First-principles data

RPBE, Reuss's bound, as under hydrostatic pressure gives rhombohedral GeTe a B_0 of 19 GPa. When it is measured, the bulk modulus is 49.9 GPa.